Calculated properties

triclinic Mo<sub>4</sub>Se<sub>6</sub>TeS (space group P1, no. 1) by LDA (remark: doubtful: it includes the strain energy of another functional's geometry) -> mixing enthalpy with respect to P-1 Mo<sub>2</sub>Se<sub>3</sub>Te and P-1 Mo<sub>2</sub>Se<sub>3</sub>S 3.335 meV per atom